At the r²SCAN level, PdIrTi2 (Fm-3m, No. 225) shows an average volume per atom of 15.2 Å³ per atom.